Mn-Al-Cd compound Mn2Al5Cd7 (#5) / r2SCAN / magnetization M: 0.43 μB/atom
Cu-Al compound Cu7Al (#225), neutral Cu vacancy defect (next to 2 Al and 10 Cu), 32-atom cell / MS-B86bl / D(E) averaged from about 0.4 eV below to about 0.4 eV above EF: 0.297 states/eV per atom
AgVF6 (C2/m), (100) surface, 3.9 Å film / PBEsol / mean distance to the closest neighbouring atom: 1.850 angstrom / slab thickness between the outermost nuclei: 3.322 angstrom / minimum interatomic distance: 1.752 angstrom
Mn-Ru-Fe-Al compound MnRuFeAl (#160), neutral Fe vacancy defect, 32-atom cell / HSEsol / D(E) averaged from about 0.4 eV below to about 0.4 eV above EF: 0.324 states/eV per atom / spin polarization P close to the Fermi level: -14.40 % / net spin magnetization integrated over the cell: 16.02 μB / largest atomic spin magnetic moment: 3.923 μB
LiNO3 (C2/c), F substituting for O, 1 in 18 / r2SCAN / substitution energy E_sub: -0.05 eV
Ti2Pt2Se5Te3 (#156) / rVV10 / lattice parameter along the a axis: 3.843 angstrom / lattice constant c: 22.91 angstrom
Ba-Sr-Zn-Ga compound Ba5SrZn6Ga2 (#1), middle pair / HSE06 (remark: doubtful: it includes the strain energy of another functional's geometry) / pair interaction energy E_int (negative values indicate attraction): 0.067 eV
In2SeS (P3m1), neutral Se interstitial, 36-atom cell / r2SCAN0 / calculated max. energy gap near EF: 2.053 eV / calculated electronic gap between occupied and empty levels: 2.053 eV
TaO2 (tantalum oxide) (#14), (010)-oriented surface, 4.8 Å film / PBEsol / IP: 4.87 eV
InSb2S4Cl (#12) / SevenNet-0+D3(BJ) (machine-learned potential) / formation energy: -0.62 eV/atom
La-Au-Zn compound La3AuZn2 (#123), (110)-oriented surface, 5.3 Å film / HSE06 (remark: doubtful: it includes the strain energy of another functional's geometry) / surface energy: 0.88 J m⁻²
CdAs2 (cadmium arsenide) (#98), Ag atom occupying an As lattice site, 1 in 16 / LDA (remark: doubtful: it includes the strain energy of another functional's geometry) / substitution energy E_sub: 1.74 eV
Sn (#194), (0001)-oriented surface, 3.8 Å film, hydrogen-capped / PBEsol+D3 / electron affinity (EA): 4.12 eV
Ba2HfO4 (barium hafnium oxide) (#139) / r2SCAN / lattice parameter along the a axis: 4.166 angstrom / lattice constant c: 13.48 angstrom / volumetric mass density: 7.339 g/cc / mean distance to the closest neighbouring atom: 2.250 angstrom / minimum interatomic distance: 2.083 angstrom
monoclinic Y2O3 (#12), (001)-oriented surface, 5.6 Å film / SevenNet-0 (machine-learned potential) / surface energy: 1.53 J m⁻² [experimental value: Y2O3 (monoclinic, C2/m): mean surface energy = 2.78 J/m² (surface enthalpy)]
Hf3MoRu2 (P4/mmm), (110) surface, 9.1 Å film / HSE06 / calculated band gap: 0.00 eV
MoIrCo3Ni3 (P-4m2) / PBEsol / D(E) averaged from about 0.4 eV below to about 0.4 eV above EF: 1.347 states/eV per atom / spin polarization P close to the Fermi level: -14.24 % / largest atomic spin magnetic moment: 0.874 μB
C2N2H5Cl (Cmc21), sheet, 2 layers / r2SCAN+D3(BJ) / cleaving energy: 0.32 J m⁻²
Y-Pt-Zn compound Y6PtZn5 (#65) / PET-MAD-S 1.6 (machine-learned potential) / incompressibility: 69 GPa
Mg-Ga-Sn-Pb compound Mg8Ga2SnPb (#139) / MS-PBEl / D(E) averaged from about 0.4 eV below to about 0.4 eV above EF: 0.338 states/eV per atom / mixing energy relative to Mg4GaSn and Mg4GaPb in the P4/mmm structure: 0.238 meV atom⁻¹
Rb2NiBr4Cl2 (#139), (101)-oriented surface, 11.6 Å film / r2SCAN / IP: 6.14 eV
YPdZnGe2 (yttrium palladium zinc germanide) (#119), Sb atom occupying a Ge lattice site, 1 in 10 / BEEF-vdW / D(E) averaged from about 0.4 eV below to about 0.4 eV above EF: 0.280 states/eV per atom
PdSnSe3 (palladium tin selenide) (#12), neutral Pd vacancy defect, 30-atom cell / rVV10 (remark: doubtful: the moment doesn't fit the electron count, so bands are partly filled on this k-mesh) / calculated max. energy gap near EF: 0.297 eV / calculated electronic gap between occupied and empty levels: 0.000 eV
Co-Rh-Cu-Al compound Co3RhCu4Al8 (#44) / LDA / D(E) averaged from about 0.4 eV below to about 0.4 eV above EF: 0.153 states/eV per atom
Sc-Pd-Ni compound Sc4PdNi3 (#166) / PBEsol / D(E) averaged from about 0.4 eV below to about 0.4 eV above EF: 0.689 states/eV per atom
Sc-Co-Pd-Zn compound Sc4CoPd2Zn (#166), neutral Pd vacancy defect, 32-atom cell / r2SCAN / mean radial shift ⟨Δr⟩ of the defect's first neighbours (negative if inward): -0.025 angstrom / displacement d_max of the most displaced host atom: 0.151 angstrom
Si-III, substitutional Ti atom, 1 in 64 / PBEsol / substitution energy E_sub: 0.54 eV
CuHg2AlTe4 (copper mercury aluminum telluride) (#31), As atom occupying a Te lattice site (site 1 of 3), 12.5% As / HSE06 (remark: doubtful: the k-mesh, or the interpolation on it, may be too coarse) / calculated max. energy gap near EF: 0.900 eV
YOs3B2 (yttrium osmium boride) (#191), neutral Y vacancy defect, 36-atom cell, from the pure elements / BEEF-vdW (remark: doubtful: it includes the strain energy of another functional's geometry) / defect formation enthalpy ΔHf: 4.34 eV
CaIr2B2 (Fddd), (010) surface, 9.2 Å film / HSE06 (remark: doubtful: it includes the strain energy of another functional's geometry) / surface energy: 2.12 J m⁻²
CaNbB4 (calcium niobium boride) (#191), (11-20)-oriented surface, 4.6 Å film / PBEsol / surface energy: 2.78 J m⁻²
Ca2Ir4InGe3 (C222), Pt substituting for Ir (site 1 of 3), 1 in 12 / r2SCAN / D(E) averaged from about 0.4 eV below to about 0.4 eV above EF: 0.415 states/eV per atom